Simulation summary

hafnon (hafnium(IV) silicate), point defect Mn_{Hf}, total spin moment of 4 μB in the -1 charge state and 5 μB in the -2 charge state | hybrid DFT (HSE06) (remark: such values missed their lab check) | PL FWHM (0 K, electron capture, initial charge -1): 0.62 eV | emission linewidth at 0 K for hole capture by the -2 charge state: 0.52 eV
monoclinic hafnium(IV) oxide [P21/c], point defect W_{i}, total spin moment of 1 μB in the +3 charge state and 0 μB in the +2 charge state | HISS (remark: such values missed their lab check) | PL FWHM (0 K, electron capture, initial charge +3): 0.47 eV